With DFT (PBEsol), we obtain for monoclinic GaAl2N3 (gallium aluminum nitride) (space group Cm, No. 8) (using the InAl2N3 cell parameters) an average nearest-neighbor distance ⟨d_NN⟩ of 1.970 angstrom and a mean distance between the gallium site and the 4 closest atoms of 2.012 angstrom.
With r2SCAN meta-GGA, we obtain for Hf4CN2 (space group I4/mmm) a V/N of 13 Å3/atom.